Simulation summary

Calculations on an O atom (bonded to 3 In; 2.12 Å from the defect) at interstitial H (charge +1; as a hydroxyl; nearest metals Zn at 2.4 Å, In at 2.6 Å, In at 2.8 Å, In at 2.8 Å and In at 3.4 Å) in amorphous indium zinc oxide with an atomic In:Zn ratio of 2:1 with r2SCAN (remark: such values missed their lab check; a learned potential made the glass; includes a lasting rearrangement of the glass) yield a C_Q (e²qQ/h) of ¹⁷O of 2.74 MHz and an electric-field-gradient (EFG) asymmetry η of 0.46.
Calculations on an O atom (bonded to 2 Ga and 1 Zn; 2.75 Å from the defect) at an O vacancy holding two H (charge 0; as two H on metals; the missing O was bonded to 2 Ga and 1 Zn; nearest metals Ga at 1.7 Å, Ga at 1.9 Å, Zn at 2.0 Å, Zn at 3.0 Å and Ga at 3.1 Å) in amorphous Ga-Zn oxide (Ga:Zn = 2:1) with HSE06 on r2SCAN geometries (remark: such values missed their lab check; a learned potential made the glass) yield a C_Q (e²qQ/h) of ¹⁷O of 5.44 MHz.